r²SCAN, Reuss's bound at 300 K predicts that Ti2Cu2B3 (Cmcm) has a r2SCAN-calculated K_Reuss at 300 K of 194.6 GPa.
r²SCAN+rVV10 predicts that a Cs₆SBr(221̄) slab (C2/m, no. 12) (remark: perhaps lowered by a distortion) has a specific surface energy of 0.14 J m-2.
HSE06 predicts that zinc tin phosphide (Pna2₁, no. 33) has a ΔEf of -0.26 eV/atom. In the lab, ZnSnP2 (I-42d) shows a formation enthalpy of -86.6 kJ/mol.
r2SCAN gives BeBiSiBO₆ (Pca2₁, no. 29) a bulk modulus B of 32 GPa.
perturbation theory (r²SCAN) gives SbAsTe₃ (R3m, no. 160) (temperature: 600, bands: hse06, carriers: holes, doping: 19) an ε_inf specified in the AMSET settings of 46.5.
r2SCAN predicts that Hf2Ti3NbN6 (P4/mmm) has a cell volume per atom of 10.5 Å³/atom.
HSE06 predicts that VCuF₆ (P1̄, no. 2) has a calculated smallest direct band-gap energy Eg,dir of 3.41 eV.
r²SCAN+U predicts that iron(II) molybdate (P1̄, no. 2) has a G-modulus of 57 GPa and a tensile modulus of 149 GPa.
r2SCAN predicts that ZnCaSi (P6₃/mmc, no. 194) has a magnetic moment of 0.00 μB/atom.
Meep, on r²SCAN with the gap of HSE06 predicts that Co₂Fe₁₉Ta₁₉Zr₂Sr₈Sb₂₁S₈ (Imm2, no. 44) (gap: HSE06, wavelength: 365, period: 100, width: 30, height: 150) has a wire grid polarizer contrast ratio at 365 nm of 40.7 dB and a TM transmittance of the wire-grid polarizer at 365 nm of 63 %.
r²SCAN, harmonic gives NiPt7Si4 (P-42m) a min ω_opt(Γ) (r2SCAN, < 0 if imaginary) of 85 cm⁻¹, a highest zone-centre mode frequency from r²SCAN, neglecting LO–TO splitting of 438 cm⁻¹, a min. cell-doubling phonon freq. (r2SCAN, imaginary as negative) of 54 cm⁻¹, a r2SCAN imaginary soft-mode frequency (most negative value, 0 if none) of 0 cm⁻¹, an ω_max (r2SCAN) of 438 cm⁻¹ and a centre of gravity of the r²SCAN vibrational density of states of 197 cm⁻¹.
PBEsol gives Al₁₀Ga₃ZnHfSc (P4mm, no. 99) a magnetic moment of 0.00 μB/atom.
r²SCAN+rVV10 gives TiNiSr₂O₅ (P4/mmm, no. 123) a cell volume per atom of 12.3 Å³/atom.
r²SCAN+rVV10 predicts that Zn7CoTe8 (Pmm2) has a maximum local moment m_max of 2.28 Bohr magnetons, a net magnetization of 0.00 T and a min(E_non-FM) − EFM of -79 meV per magnetic atom.
r2SCAN predicts that Sc₂O₂Te (I4/mmm, no. 139) has a ΔEf of -3.00 eV/atom.
a learned potential, harmonic, on a structure that the potential relaxed and DFT didn't gives AlNa₂KF₆ (R3, no. 146) a lowest Γ-point optical phonon frequency from a machine-learned potential (negative if imaginary) of 59 cm⁻¹, an ω_max(Γ) (MLIP, no LO-TO splitting) of 600 cm⁻¹, a lowest vibrational wavenumber among modes that double the unit cell (machine-learned force field, negative when imaginary) of 50 cm⁻¹, a most negative phonon frequency (MLIP, 0 if no imaginary modes) of 0 cm⁻¹, a highest phonon frequency from a machine-learned interatomic potential of 681 cm⁻¹ and a MLIP-predicted mean phonon wavenumber of 280 cm⁻¹.